Compound, Case, Functional, Remark, Result
Fd-3m ZrW2(110) on R3c BiFeO3(11-20), -, r²SCAN+rVV10 with HSE06 band edges, this method failed a lab check: a barrier's change between two metals on one substrate, n-type Schottky barrier 1.08 eV; p-type Schottky barrier 2.30 eV
NiAs2 on H-terminated diamond(100), -, r²SCAN with HSE06 band edges, this method failed its lab check, n-type Schottky barrier 4.96 eV; p-type Schottky barrier 0.34 eV
YB12 on α-Ga2O3(0001), -, r²SCAN with HSE06 band edges, this method failed its lab check, n-type Schottky barrier 0.72 eV; p-type Schottky barrier 3.90 eV
Fm-3m AcH2(110) on F-43m ZnSe(110), -, r²SCAN+rVV10 with HSE06 band edges, this method failed a lab check: a barrier's change between two metals on one substrate, n-type Schottky barrier -0.06 eV; p-type Schottky barrier 2.40 eV
hexagonal TaB2(10-11)/hexagonal CdSe(0001)A stack, -, r²SCAN+rVV10 with HSE06 band edges, this method failed a lab check: a barrier's change between two metals on one substrate, n-type Schottky barrier -0.13 eV; p-type Schottky barrier 1.59 eV
TiRh3 on 4H-SiC(000-1), -, r²SCAN with HSE06 band edges, this method failed its lab check, n-type Schottky barrier 1.83 eV; p-type Schottky barrier 1.31 eV
amorphous Nb2Zr2O9 on 4H-SiC, -, r²SCAN with hybrid band edges, a learned potential made the glass; this method failed a lab check: barrier for electrons, band offset CBM(Nb2Zr2O9) − CBM(4H-SiC) -0.123 eV
single-layer arsenene/PdBi2, -, r²SCAN+rVV10 with HSE06 band edges, "this method failed a lab check: a barrier's change between two contacts, against spectra", n-type Schottky barrier 0.517 eV; p-type Schottky barrier 1.588 eV
amorphous Hf0.7Sr0.3O1.03N0.44 on GaN, -, r²SCAN with hybrid band edges, a learned potential made the glass; this method failed a lab check: barrier for electrons, band offset CBM(Hf0.7Sr0.3O1.03N0.44) − CBM(GaN) 1.57 eV
cubic NiAl(110)/cubic CsCl(110) stack, -, r²SCAN+rVV10 with HSE06 band edges, this method failed a lab check: a barrier's change between two metals on one substrate, n-type Schottky barrier 3.09 eV; p-type Schottky barrier 3.50 eV
Mg(0001)/BN(110) (zinc blende structure) interface, -, r²SCAN+rVV10 with HSE06 band edges, -, n-type Schottky barrier 2.41 eV
Li on O-terminated diamond(100), -, r²SCAN with HSE06 band edges, this method failed its lab check, n-type Schottky barrier 4.79 eV; p-type Schottky barrier 0.51 eV
Hf2Pd on GaAs(100), -, r²SCAN with HSE06 band edges, this method failed its lab check, n-type Schottky barrier 0.49 eV; p-type Schottky barrier 0.73 eV
ScSb on O-terminated diamond(100), -, r²SCAN with HSE06 band edges, this method failed its lab check, n-type Schottky barrier 3.16 eV; p-type Schottky barrier 2.13 eV
single-layer MoSSe (S side down)/ZrTe2, -, r²SCAN+rVV10 with HSE06 band edges, "this method failed a lab check: a barrier's change between two contacts, against spectra", n-type Schottky barrier 0.624 eV; p-type Schottky barrier 1.323 eV
amorphous Hf0.7La0.3O1.59N0.18 on 4H-SiC, -, r²SCAN with hybrid band edges, a learned potential made the glass; this method failed a lab check: barrier for electrons, band offset CBM(Hf0.7La0.3O1.59N0.18) − CBM(4H-SiC) 0.533 eV
monoclinic NbAs2(20-1)/rhombohedral InGaZnO4(11-20) stack, -, r²SCAN+rVV10 with HSE06 band edges, this method failed a lab check: a barrier's change between two metals on one substrate, n-type Schottky barrier 0.18 eV; p-type Schottky barrier 2.81 eV
hexagonal Hf(0001)/hexagonal MoSe2(0001) stack, -, r²SCAN+rVV10 with HSE06 band edges, this method failed a lab check: a barrier's change between two metals on one substrate, n-type Schottky barrier 0.56 eV; p-type Schottky barrier 0.84 eV
C2/m TaSb2(20-1) on R-3c Ga2O3(01-12), -, r²SCAN+rVV10 with HSE06 band edges, this method failed a lab check: a barrier's change between two metals on one substrate, n-type Schottky barrier 1.15 eV; p-type Schottky barrier 3.48 eV
Sb in place of Si at the interface of NiSi2(110) on Si(110), 1.59×10¹⁴ per cm², DFT-r2SCAN, a nearly equal site gives another shift; an idealized interface; this method failed its lab check, "barrier height for electrons (Φ_B,n) 0.21 eV; Φ_Bp 0.57 eV"
NiSi on CdZnTe2(110), -, r²SCAN with HSE06 band edges, this method failed a lab check: a barrier's change between two contacts on one III–V crystal; this method failed a lab check: a barrier's change between two nitrides or other such compounds on Si or Ge, n-type Schottky barrier 0.62 eV; p-type Schottky barrier 0.86 eV
tetragonal TiAl3(001)/orthorhombic Sr2Ta2O7(010) stack, -, r²SCAN+rVV10 with HSE06 band edges, this method failed a lab check: a barrier's change between two metals on one substrate, n-type Schottky barrier -0.02 eV; p-type Schottky barrier 4.37 eV
Pt3In on CdTe(110), -, r²SCAN with HSE06 band edges, this method failed its lab check, n-type Schottky barrier 0.28 eV; p-type Schottky barrier 0.96 eV
P4/nmm ZrSiSe(001) on Fd-3m Y2Ti2O7(100), -, r²SCAN+rVV10 with HSE06 band edges, this method failed a lab check: a barrier's change between two metals on one substrate, n-type Schottky barrier 1.71 eV; p-type Schottky barrier 2.79 eV